alpha-quartz silicon(IV) oxide (P3221, #154), Be at the Si position, charge -1, spin 1/2, about C1 symmetry, nucleus: O with 1 Si at 1.62 Å and 1 Be at 1.64 Å, 2.27 Å from the atom with the most spin by r2SCAN on HSE06 geometries (remark: in a test radical the isotropic part was over 25% off the all-electron value) → isotropic hyperfine parameter a for ¹⁷O -79.1 MHz, ¹⁷O anisotropic HFCC A_aniso (A∥ = A_iso + 2A_aniso) -72.5 MHz
ZnO (zinc monoxide), Cr at the Zn position, charge +2, spin 1, about C3v symmetry, nucleus: O with 4 Zn at 1.94 to 1.99 Å, 3.79 Å from the atom with the most spin, mean of 6 alike by r2SCAN on HSE06 geometries (remark: in a test radical the isotropic part was over 25% off the all-electron value) → isotropic hyperfine parameter a for ¹⁷O -0.72 MHz, ¹⁷O anisotropic HFCC A_aniso (A∥ = A_iso + 2A_aniso) -0.20 MHz
rutile TiO2 (P42/mnm), F on O's site, charge 0, spin 1/2, about Cs symmetry, nucleus: O with 3 Ti at 1.88 to 1.98 Å, 1.98 Å from the atom with the most spin by DD-PBE0 on HSE06 geometries → isotropic hyperfine parameter a for ¹⁷O 6.70 MHz, ¹⁷O anisotropic HFCC A_aniso (A∥ = A_iso + 2A_aniso) -3.60 MHz, Voronoi spin population of the atom 0.018 electrons
monoclinic HfO2 (P21/c), interstitial Mo, charge +3, spin 1/2, about C1 symmetry, nucleus: O with 1 Mo at 2.04 Å and 3 Hf at 2.17 to 2.18 Å, 2.04 Å from the atom with the most spin by DD-PBE0 on HSE06 geometries → isotropic hyperfine parameter a for ¹⁷O -1.36 MHz, ¹⁷O anisotropic HFCC A_aniso (A∥ = A_iso + 2A_aniso) -8.00 MHz, eQV_zz/h at the ¹⁷O nucleus 3.06 MHz, Voronoi spin population of the atom 0.053 electrons